DFT results

* GaN/Sc0.7Ge0.3O1.65 interface: r²SCAN with hybrid band edges (remark: a learned potential made the glass; this method failed a lab check: barrier for electrons) conduction band offset of Sc0.7Ge0.3O1.65 with respect to GaN 1.485 eV
* monolayer BiOBr/MoSi2(110) interface: r²SCAN+rVV10 with HSE06 band edges (remark: this method failed a lab check: a barrier's change between two contacts, against spectra) n-type Schottky barrier height -0.679 eV
* Nb(110)/lithium niobate-structured LiTaO3(11−20): r²SCAN+rVV10 with HSE06 band edges n-type Schottky barrier height 1.13 eV
* monolayer BiOI/Nb(110) interface: r²SCAN+rVV10 with HSE06 band edges (remark: the sheet didn't stay whole; this method failed a lab check: a barrier's change between two contacts, against spectra) n-type Schottky barrier height -0.752 eV